Simulation summary

r²SCAN+rVV10 run on F/a-HfO2 at 6.7 F atoms nm⁻², surface Hf atom (bonded to 6 O, and to F of the adsorbate; 3.7 Å below the adsorbate-free surface's top heavy atom) beside intact adsorbed SiF4, adsorbate coverage of 0.84 per nm² (remark: one small patch, and a learned potential made the glass; the surface is metastable, as it has a lower form; a bond of the surface opens) finished: shortest Hf-O bond distance = 2.01 Å, length of the longest hafnium–oxygen bond = 2.30 Å, d(Hf–F_ads) = 2.52 Å